Simulation summary

Formula	Case	Functional	Remark	Stable charge across the gap of amorphous InGaZnO4 [e]
oxygen-vacancy–chlorine complex near the interface of an amorphous SiO2 film on amorphous InGaZnO4	3.3 Å into the amorphous InGaZnO4 from interface 1	r2SCAN	one site in one model; shallow levels aren't counted; includes a wider rearrangement of the stack	1